Computed values

BeGePAs (#160) / DFT (PBEsol) / volume 18.5 Å^3/atom
CoCu (P2/m) / PET-OMat-S (machine-learned potential) / enthalpy of formation 0.14 eV atom⁻¹
otavite (CdCO$_{3}$) (#167), B replacing C, with 25% boron / PBE+D3(BJ) (remark: doubtful) / total spin magnetic moment of the cell 0.440 Bohr magnetons / largest single-site spin moment (m$_{max}$) 0.170 Bohr magnetons
TaNbC$_{2}$ (#187), (11$\bar{2}$0) facet, slab thickness = 3.7 Å / DFT (PBEsol) / average distance from each atom to its closest neighbor 2.053 angstrom / film thickness t from the outermost nuclear positions 2.890 angstrom / shortest interatomic distance 1.997 angstrom
Al$_{2}$NP (#156), (11$\bar{2}$0) facet, slab thickness = 7.0 Å / HSE06 hybrid DFT / ionization energy 5.81 eV
4H-Cu / DFT (PBE) / a-axis length 2.578 angstrom / c 8.404 angstrom / density 8.727 g/cm³ / average distance from each atom to its closest neighbor 2.575 angstrom / shortest interatomic distance 2.575 angstrom; vs lab value: Cu (Fm-3m): density 8.93 g/cm³ (wire)
MgCd2Zn3O6 (P3m1), neutral Zn interstitial, 36-atom cell / DFT (PBE) / maximum host-atom displacement 0.322 angstrom
Ge$_{3}$Si (#160), Sb replacing Ge (next to 4 Ge), 1 in every 21 substituted / WC (remark: doubtful: it includes the strain energy of another functional's geometry) / ΔE$_{sub}$ 0.96 eV
Ba$_{2}$SrTi$_{3}$O$_{9}$ (#38), neutral O vacancy (site 1 of 6), supercell size: 30 atoms / DFT (PBEsol) (remark: doubtful: the moment doesn't fit the electron count, so bands are partly filled on this k-mesh) / theoretical largest spacing between adjacent energy levels near the Fermi level 2.012 eV / theoretical energy gap between occupied and unoccupied states 0.000 eV
beta-Mg$_{2}$P$_{2}$O$_{7}$ (#12), Ge replacing P, with 25% germanium / DFT (PBEsol) / theoretical largest spacing between adjacent energy levels near the Fermi level 4.650 eV / theoretical energy gap between occupied and unoccupied states 0.044 eV
Pt2SSe2Te (P3m1) / rev-vdW-DF2 / D(E) averaged from about 0.4 eV below to about 0.4 eV above E$_{F}$ 0.303 states/eV per atom
In$_{2}$AlAs$_{3}$ (#119), (100) facet, slab thickness = 4.3 Å / HSE06@PBE / ionization energy 5.56 eV
W$_{3}$MoS$_{6}$Se$_{2}$ (#8), freestanding sheet, 1-layer / PBE+D3(BJ) (remark: doubtful) / ionization energy 5.78 eV
Zr$_{2}$S$_{2}$SeTe, neutral S vacancy (site 1 of 2) in a sheet, 36-atom supercell, referenced to the pure elements / MACE-MPA-0 (machine-learned potential) / E$_{f}$ 2.78 eV
SiTe$_{2}$, In replacing Si in a sheet, with 25% indium / DFT (PBE) / geometric thickness (center to center of the outermost atoms) 3.365 angstrom / ⟨d$_{NN}$⟩ (dopant site, 6-fold coordination) 2.918 angstrom / areal strain based on area per atom 3.739 %
Mo$_{2}$S$_{3}$Se (#12) / optB88-vdW / theoretical lowest direct bandgap 1.408 eV